First-principles data

When a Ga dopant on a Si site adjacent to an interstitial H atom in quartz (SiO₂) (No. 154) (in its lowest form at each charge) is calculated with DD-r2SCAN (remark: the supercell may bias an open shell's anisotropy; not checked against measurements), the biaxial strain coefficient of the formation energy ((001) plane, tensile strain positive) in charge state +1, Fermi energy at the valence-band maximum is -37 meV/%, the dE_f/dε for uniaxial stress ∥ [100] (ε > 0 in tension, q = +1, E_F = E_VBM, min. over orientations) is -35 meV/% and the max ∂E_form/∂ε for [100] uniaxial stress, tension positive, maximum taken over orientations, charge state q = +1, ε_F = VBM is 3 meV/%.